Calculated properties

With RPBE//rev-vdW-DF2, we obtain for AlH3(N(CH3)3) adsorbed on Al/Ni-terminated NiAl(110) precovered with 8.5 CO per nm² (0.94 nm² surface supercell) (remark: the same calculation in rev-vdW-DF2 missed its lab check on clean surfaces) an adsorbate binding energy (negative = attractive) of 0.87 eV and an E_ads − E_ads(clean surface), positive if weaker of 1.92 eV.
With RPBE-D3//r²SCAN+rVV10, we obtain for CO adsorbed on monolayer MoS2 (freestanding) (coverage 0.72 × 10¹⁴ cm⁻², molecular state) (remark: not checked against measurements) an electronic adsorption energy ΔE_ads, exothermic negative of -0.13 eV.